Calculated properties

rev-vdW-DF2 run on TiCl4* + SiI3* → TiCl3* + SiClI3* on Si/Ti-terminated C54-phase TiSi2(131), indexed in the a < b < c setting (remark: the saddle has no imaginary mode on a rigid slab; close to its periodic image, so may depend on the cell's size; a much lower path may exist; a reactant or product has no intact minimum; further bonds break past the saddle) finished: length of the breaking Ti-Cl bond in the transition state = 2.60 Å, TS Cl···Si distance (bond formation) = 2.55 Å, net Bader charge of the adsorbate at the transition state = -1.56 e, ZPE correction to Ea,fwd = -0.02 eV